Calculated properties

Task: estimate the r²SCAN result for lithium nitrate (P6$_{1}$22, No. 178).
Answer: cell volume per atom 17.1 Å³/atom

Task: estimate the r²SCAN result for Mn2Co4Ga (Immm).
Answer: ΔH$_{f}$ -0.18 eV/atom

Q: What does r²SCAN+U give for Ni$_{2}$ZnO$_{4}$ (I4$_{1}$/amd, No. 141)?
A: The shear modulus is 69 GPa and the Young's modulus E is 184 GPa.

Task: estimate the r²SCAN result for AlHfMg (P3, No. 143).
Answer: net spin moment 0.00 μB per atom